Calculated properties

compound	case	functional	remark	reactive adsorption energy from the gas (negative if exothermic) [eV]
tBuNH2 adsorbed on Si(100)-(2×1), with one Cl on each dimer atom	coverage 0.85 per nm², reacted: its N on 1 Si, Cl came loose from the slab, and in the surface 1 Si-Cl bond opened	ωB97M-V//r²SCAN+rVV10	not checked against measurements; other products may be lower	-0.49
tBuCOOH adsorbed on amorphous SiO2 with 4.1 Si-CH3 per nm²	coverage 0.69 per nm², reacted: C6H13O2 (with CH3 from the surface, on Si)	rev-vdW-DF2//r²SCAN+rVV10	not checked against measurements; one small patch, and a learned potential made the glass; other products may be lower	-0.92
PCl3 adsorbed on hydroxylated monoclinic HfO2(-111), with 2.3 terminal OH and 2.3 bridging OH per nm²	coverage 0.76 per nm², reacted: split into PCl2 (on Hf and O) and Cl (on Hf), 1 P-Cl bond opened	RPBE-D3//r²SCAN+rVV10	not checked against measurements; other products may be lower	-2.14
CF adsorbed on bare Ge(100), with buckled dimers (p(2×2))	coverage 0.78 per nm², reacted: its C on 2 Ge, inserted into a surface bond, and in the surface 1 Ge-Ge bond opened	HSE06-D3//r²SCAN+rVV10	the same calculation in r2SCAN+rVV10 missed its lab check; other products may be lower	-2.64
CF3 adsorbed on Si0.5Ge0.5(100)-(2×1), with one H on each dimer atom	coverage 0.82 per nm², reacted: CHF3 (with H from the surface, unbound)	RPBE-D3//r²SCAN+rVV10	not checked against measurements; one random arrangement of the alloy; other products may be lower	-1.70